{"compound": "gaseous PH2I", "method": "PBE0-D3(BJ)", "P-H distance (centre to ligand) [Å]": 1.420, "P-I distance (centre to ligand) [Å]": 2.447, "intrinsic atomic orbital charge on the central P [e]": 0.08, "Bader charge on the central P [e]": 1.19}